{"compound": "a-InGaO (In:Ga = 1:5)", "system": "Ga atom (bonded to 5 O at 1.89 to 2.00 Å), defect-free, melt-quenched sample 6", "method": "LAK on r2SCAN geometries", "remark": "such values missed their lab check; a learned potential made the glass", "C_Q (e²qQ/h) of ⁷¹Ga [MHz]": 13.0}
{"compound": "a-GaZnO (Ga:Zn = 2:1)", "system": "Ga atom (bonded to 4 O at 1.83 to 1.87 Å) (the 2nd highest in coupling of 3 such), defect-free, melt-quenched sample 6", "method": "r2SCAN with semicore states", "remark": "such values missed their lab check; a learned potential made the glass", "C_Q (e²qQ/h) of ⁷¹Ga [MHz]": -12.6}
{"compound": "amorphous multicomponent oxide with In, Ga and Zn cations in a mole ratio of 1:2:1", "system": "Ga atom (bonded to 5 O; 3.89 Å from the defect) at interstitial H (charge +1; as a hydroxyl; nearest metals Ga at 2.5 Å, In at 2.7 Å, In at 3.0 Å, Zn at 3.0 Å and Ga at 3.1 Å)", "method": "LAK on r2SCAN geometries", "remark": "such values missed their lab check; a learned potential made the glass", "C_Q (e²qQ/h) of ⁷¹Ga [MHz]": 14.4}
{"compound": "non-crystalline Ga2O3", "system": "Ga atom (bonded to 4 O; 3.64 Å from the defect) at interstitial H (charge -1; as H on metal; nearest metals Ga at 1.6 Å, Ga at 1.8 Å, Ga at 2.8 Å, Ga at 2.8 Å and Ga at 3.0 Å)", "method": "LAK on r2SCAN geometries", "remark": "such values missed their lab check; a learned potential made the glass; usually not the lowest form at this charge; includes a lasting rearrangement of the glass", "C_Q (e²qQ/h) of ⁷¹Ga [MHz]": 19.4}
{"compound": "a-GaZnO (Ga:Zn = 1:1)", "system": "Ga atom (with a share of the trapped electrons; neighbours O at 1.87, 1.89 and 2.10 Å; nearest metal Ga at 2.55 Å; 1.47 Å from the defect) at an O vacancy (charge 0; the missing O was bonded to 2 Ga and 1 Zn; nearest metals Ga at 1.5 Å, Ga at 1.7 Å, Ga at 3.5 Å, Ga at 3.6 Å and Zn at 3.6 Å)", "method": "r²SCAN", "remark": "such values missed their lab check; a learned potential made the glass; includes a lasting rearrangement of the glass; the sign means little, as η is near 1", "C_Q (e²qQ/h) of ⁷¹Ga [MHz]": 33.1, "quadrupolar asymmetry parameter ηQ": 0.88}
{"compound": "a-GaZnO (Ga:Zn = 1:2)", "system": "Ga atom (bonded to 4 O; 3.72 Å from the defect) at an O vacancy (charge +2; the missing O was bonded to 1 Ga and 3 Zn; nearest metals Zn at 2.3 Å, Zn at 2.4 Å, Zn at 2.7 Å, Ga at 3.0 Å and Ga at 3.5 Å)", "method": "r²SCAN", "remark": "such values missed their lab check; a learned potential made the glass", "C_Q (e²qQ/h) of ⁷¹Ga [MHz]": -19.9, "quadrupolar asymmetry parameter ηQ": 0.82}
{"compound": "a-InGaO (In:Ga = 2:1)", "system": "Ga atom (neighbours O at 1.80, 1.84, 1.86 and 1.94 Å; nearest metal In at 3.11 Å; 3.66 Å from the defect) at an O vacancy (charge +2; the missing O was bonded to 4 In; nearest metals In at 1.8 Å, In at 2.3 Å, In at 2.5 Å, In at 2.8 Å and Ga at 3.5 Å)", "method": "LAK on r2SCAN geometries", "remark": "such values missed their lab check; a learned potential made the glass; includes a lasting rearrangement of the glass", "C_Q (e²qQ/h) of ⁷¹Ga [MHz]": -20.1, "quadrupolar asymmetry parameter ηQ": 0.83}
{"compound": "a-GaZnO (Ga:Zn = 5:1)", "system": "Ga atom (with a share of the trapped electrons; neighbours O at 1.87, 1.88 and 1.93 Å; nearest metal Ga at 2.40 Å; 1.57 Å from the defect) at an O vacancy (charge 0; the missing O was bonded to 3 Ga; nearest metals Ga at 1.4 Å, Ga at 1.6 Å, Ga at 2.6 Å, Ga at 3.3 Å and Ga at 3.3 Å)", "method": "HSE06 on r2SCAN geometries", "remark": "such values missed their lab check; a learned potential made the glass; includes a lasting rearrangement of the glass", "C_Q (e²qQ/h) of ⁷¹Ga [MHz]": -28.1, "quadrupolar asymmetry parameter ηQ": 0.70}
{"compound": "amorphous In-Ga oxide (In:Ga = 1:2)", "system": "Ga atom (bonded to 4 O; 3.08 Å from the defect) at interstitial H (charge +1; as a hydroxyl; nearest metals Ga at 2.4 Å, In at 2.6 Å, In at 2.7 Å, In at 3.0 Å and Ga at 3.1 Å)", "method": "LAK on r2SCAN geometries", "remark": "such values missed their lab check; a learned potential made the glass", "C_Q (e²qQ/h) of ⁷¹Ga [MHz]": 11.1}
{"compound": "a-InGaO (In:Ga = 1:1)", "system": "Ga atom (with a share of the trapped electrons; neighbours O at 1.88, 1.95 and 1.99 Å; nearest metal Ga at 2.55 Å; 1.69 Å from the defect) at an O vacancy (charge 0; the missing O was bonded to 1 In and 2 Ga; nearest metals Ga at 1.5 Å, Ga at 1.7 Å, In at 2.3 Å, In at 3.5 Å and In at 3.6 Å)", "method": "LAK on r2SCAN geometries", "remark": "such values missed their lab check; a learned potential made the glass", "C_Q (e²qQ/h) of ⁷¹Ga [MHz]": -20.8, "quadrupolar asymmetry parameter ηQ": 0.23}
{"compound": "amorphous multicomponent oxide with In, Ga and Zn cations in a mole ratio of 4:1:1", "system": "Ga atom (bonded to 4 O; 2.78 Å from the defect) at interstitial H (charge -1; as H on metal; nearest metals Zn at 1.7 Å, In at 1.8 Å, Ga at 2.8 Å, In at 3.3 Å and In at 3.4 Å)", "method": "LAK on r2SCAN geometries", "remark": "such values missed their lab check; a learned potential made the glass; usually not the lowest form at this charge", "C_Q (e²qQ/h) of ⁷¹Ga [MHz]": 10.9}
{"compound": "amorphous In-Ga-Zn oxide (In:Ga:Zn = 2:3:1)", "system": "Ga atom (bonded to 5 O at 1.89 to 1.99 Å), defect-free, quenched sample 3", "method": "r2SCAN with semicore states", "remark": "such values missed their lab check; a learned potential made the glass", "C_Q (e²qQ/h) of ⁷¹Ga [MHz]": 24.8}
{"compound": "amorphous multicomponent oxide with In, Ga and Zn cations in a mole ratio of 1:4:1", "system": "Ga atom (bonded to 4 O; 3.47 Å from the defect) at an O vacancy holding one H (charge +1; as H on metal; the missing O was bonded to 3 Ga; nearest metals Ga at 1.8 Å, Ga at 2.0 Å, Ga at 2.5 Å, Ga at 3.4 Å and In at 3.6 Å)", "method": "HSE06 on r2SCAN geometries", "remark": "such values missed their lab check; a learned potential made the glass", "C_Q (e²qQ/h) of ⁷¹Ga [MHz]": -23.3}